DFT results

Within r2SCAN, NiPt2Au (P4mm) is found to have a formation enthalpy of 0.0 eV/atom. Within r2SCAN, Fe17Tb2C3 (R-3m, rhombohedral) is found to have a formation enthalpy of -0.1 eV/atom. BiLaSrBaO6 (Pc, monoclinic) was studied in r2SCAN, where its formation enthalpy equals -2.6 eV/atom. Within r2SCAN, Ruddlesden–Popper Al2Nd2SrO7 is found to have a formation enthalpy of -3.5 eV/atom. In3ZrSc12 (P4/mmm, tetragonal) was studied in r2SCAN, where its formation enthalpy equals -0.3 eV/atom. BiAu2Er5 (I4/mcm, tetragonal) was studied in r2SCAN, where its formation enthalpy equals -0.8 eV/atom. Within r²SCAN+rVV10, PdZn2Cl6 (C2/c, monoclinic) is found to have a formation enthalpy of -1.1 eV/atom. Nb3Ir2In3 (P-62m) was studied in r2SCAN, where its formation enthalpy equals -0.3 eV/atom. Within r²SCAN+rVV10, YZnInTe3 (P21/m) is found to have a formation enthalpy of -0.9 eV/atom. Within r2SCAN, LaNiAg2 (Cmcm) is found to have a formation enthalpy of -0.2 eV/atom. Within r2SCAN, Pd9WMg2 (P4/mmm, tetragonal) is found to have a formation enthalpy of -0.3 eV/atom. Within r2SCAN, ZnPt6Hf (P4/mmm, tetragonal) is found to have a formation enthalpy of -0.8 eV/atom. Within r2SCAN, AlGaPtRh (P4mm, tetragonal) is found to have a formation enthalpy of -0.8 eV/atom. ZnAu2Zr3 (P4/mmm, tetragonal) was studied in r2SCAN, where its formation enthalpy equals -0.4 eV/atom. Within r²SCAN+rVV10, BiSbO3 (R-3) is found to have a formation enthalpy of -1.3 eV/atom. Within r²SCAN+rVV10, TlSrYCl6 (P-31c) is found to have a formation enthalpy of -2.4 eV/atom. Within r2SCAN, Ga5Pt3Ba2 (Ibam, orthorhombic) is found to have a formation enthalpy of -0.8 eV/atom. Within r²SCAN+rVV10, AlInCdTeSe3 (P1, triclinic) is found to have a formation enthalpy of -0.7 eV/atom. PbAuLu (F-43m, cubic) was studied in r2SCAN, where its formation enthalpy equals -0.7 eV/atom. Within r2SCAN, TcRaF6 (R-3m, rhombohedral) is found to have a formation enthalpy of -3.1 eV/atom. Within r2SCAN, PtNi3Si4 (Pmm2, orthorhombic) is found to have a formation enthalpy of -0.4 eV/atom. Within r2SCAN, Zn3Pt2Zr2 (C2/m, monoclinic) is found to have a formation enthalpy of -0.8 eV/atom. Within r²SCAN+U, vanadium(IV) carbonate (P21/c, monoclinic) is found to have a formation enthalpy of -1.7 eV/atom. Within r2SCAN, LiTiSnP3O12 (R3c, rhombohedral) is found to have a formation enthalpy of -2.5 eV/atom.